{"formula": "TaSnO₃", "sg": "C2", "case": "(100) surface, d_slab = 10.3 Å", "xc": "r²SCAN", "electron affinity [eV]": 4.76}
{"formula": "Sc₄GeS₂", "sg": "P2₁/m", "case": "neutral Sc_Ge, 28-atom supercell", "xc": "HSEsol", "density of states within about 0.4 eV of the Fermi level [states/eV per atom]": 0.450}